1. AgCuHgI4 (P222), +1.6% biaxial strain in the (100) plane: SevenNet-l3i5 (machine-learned potential) E_strained − E_unstrained 0.830 meV per atom, average in-plane stress (tensile positive) 0.220 GPa
2. InGa3As2Sb2 (Cmm2, orthorhombic), (001)-plane biaxial strain: -1%: DFT (PBE) unit cell dimension a 8.510 Å, cell length b 8.550 Å, lattice parameter c 6.163 Å, mass density 5.313 g/cm3, nearest-neighbor distance averaged over all atoms 2.585 Å, minimum first-shell distance around In 2.663 Å